Task: estimate the HSE06 on r2SCAN geometries result for an In atom (bonded to 5 O; to 6 O without the defect; 3.93 Å from the defect) at an O vacancy holding one H (charge -1; as H on metal; the missing O was bonded to 2 Ga and 1 Zn; nearest metals Zn at 1.6 Å, Ga at 1.8 Å, Ga at 1.9 Å, Zn at 3.2 Å and In at 3.3 Å) in amorphous InGaZnO4 (remark: such values missed their lab check, which had only other elements; a learned potential made the glass; it may ionize in a larger cell; metals trap two of the electrons, and in HSE06 such forms are almost never as stable as charge +1).
Answer: quadrupole coupling C_Q of ¹¹⁵In 237 MHz

Task: estimate the rev-vdW-DF2 result for incoming H atom adsorbed on Ru(0001) with 6.9 Cl per nm² already on the surface (1.02 nm² cell) (remark: this method missed its lab check on clean surfaces).
Answer: formation energy (against H2(g)) -0.29 eV and change in adsorption energy from the clean surface (positive if weaker) 0.32 eV